At the HSE06 (partly with r2SCAN force constants) + T-matrix and Boltzmann transport level, a substitutional Se impurity at the O site in β-Ga$_2$O$_3$ in #12 (threefold-coordinated O site with two octahedral Ga neighbors, charge state +2, Se relaxed off-site, no free-carrier scattering, 1×10²⁰ defects/cm³, direction-averaged) (remark: the same calculation in r2SCAN missed its lab check on dopants that give free carriers; the defect's scattering is probably a little low) shows a lattice thermal conductivity at 300 K with defect scattering from force-constant changes only of 12.5 W m-1 K-1.
At the HSE06 (partly with r2SCAN force constants) + T-matrix and Boltzmann transport level, interstitial F in ZnInGaO4 in R3m (ordered model, charge -1, no free-carrier scattering, 1e20 defects/cm³) (remark: the same calculation in r2SCAN missed its lab check on dopants that give free carriers; the defect's scattering is probably a little low; the real, disordered material conducts heat much less well) shows a lattice thermal conductivity along the c axis at 300 K of 15.8 W m-1 K-1.
According to HSE06 (partly with r2SCAN force constants) + T-matrix and Boltzmann transport, interstitial As in 4H-SiC in P63mc (4H polytype, charge +5, no free-carrier scattering, averaged over directions) (remark: the same calculation in r2SCAN missed its lab check on dopants that give free carriers; the defect's scattering is probably a little low; rough, as it's largely extrapolated to long waves; from a small supercell, whose images affect the defect strongly) has a lattice thermal conductivity (LTC) with 1 × 10^21 defects/cm^3 at T = 300 K of 66.2 W m-1 K-1.